Computed values

At the HSE06 level, Lu on Hf's site in monoclinic HfO2 [P21/c] (net spin 1 μB at charge 0 and 0 μB at charge -1) (remark: the same atoms are lower as another defect; such values missed their lab check) shows an effective vibrational energy ħΩ of the charge 0 state along the 0/-1 configuration coordinate of 25 meV, a reorganization energy in charge state -1, from the optimized geometry of charge state 0 of 1.22 eV, an electron–phonon coupling strength (Huang–Rhys factor) in charge state -1, from the geometry of charge state 0 of 35, an effective vibrational energy ħΩ of the charge -1 state along the 0/-1 configuration coordinate of 29 meV and a PL FWHM (0 K, electron capture, initial charge 0) of 0.54 eV.